According to r2SCAN+U, the (111) cubic Co₃O₄ surface (Fd3̄m) has an E_surf of 2.2 J/m2.

According to r²SCAN, trigonal CsScGaThTe₂ (P3m1) (remark: the magnetic order is undecided) has a max. atomic moment of 0.19 Bohr magnetons, a magnetization of 0.00 T, a magnitude of the spin polarisation P at the Fermi energy of 0.00 % and a FM stabilisation energy against the most favourable competing order of -3.8 meV per magnetic atom.

At the r²SCAN level, the (100) surface of RbGeON (Ima2) shows an E_surf of 0.8 J/m2.

At the r²SCAN level, orthorhombic Ti₂Os₃Si (Cmcm) shows a density ρ of 13.83 g cm⁻³ and a cohesive energy of 7.14 eV/atom.

According to vdW-DF-cx, the (0001) trigonal Pt₂B surface (P3̄m1) has an E_surf of 1.9 J/m2.

According to r2SCANh, Sr4Bi2Te (I-42d) has a V/N of 37 Å³ per atom.

According to HSE06, rhombohedral ordered Sc₀.₅Al₀.₅N (R3̄m) has a calculated band gap of 1.9 eV.

At the HSE06 level, orthorhombic Bi₂SeS₂ (Pnma) shows a calculated band gap of 1.8 eV.

At the r²SCAN level, orthorhombic NiPtCuIn (Pmmm) shows a V/N of 14 Å³ per atom.

At the r²SCAN level, triclinic Ba₇Sr₁₆Fe₁₆SnN₃₂ (P1) shows a magnetic moment of 0.0 Bohr magnetons per atom.

At the r²SCAN level, Os2TiGe (Fm-3m) shows a bulk modulus B0 of 279 GPa.

At the r²SCAN level, tetragonal NaTa₆Nb₄S₄ (P4/mmm) shows an elastic shear modulus of 23 GPa and a Young's modulus of 63 GPa.